Simulation summary

* monoclinic YAl$_{3}$PN$_{3}$ in Cm: PBE average distance from N to its 2 nearest neighbors 1.912 Å, average distance from P to its 2 nearest neighbors 2.341 Å